| formula | symmetry | method | magnetization M [μB/atom] |
|---|---|---|---|
| Ga2Ni | Fm-3m, #225 | r²SCAN | 0.0 |
| RbCoO2 | I-42d | r²SCAN | 0.0 |
| Ni9S8 | Fm-3m | r2SCAN+rVV10 | 0.3 |
| Be3O7TeZn | R3m, #160 | r²SCAN | 0.0 |
| Au3Cu | Pm-3m, #221 | PBE | 0.0 |
| Bi2PPt6 | I4/mmm, #139 | PBE | 0.0 |
| cubic SrVO3 | Pm-3m | r²SCAN | 0.2 |
| OsSc2Tl | Fm-3m, #225 | r2SCAN+rVV10 | 0.0 |
| Al3As4GaO16 | I-4, #82 | r²SCAN | 0.0 |
| B4OsV | P63/mmc, #194 | r²SCAN | 0.0 |
| AmBaO2 | R-3m, #166 | r²SCAN | 0.0 |
| Ni3SnTe2 | P63/mmc, #194 | r²SCAN | 0.0 |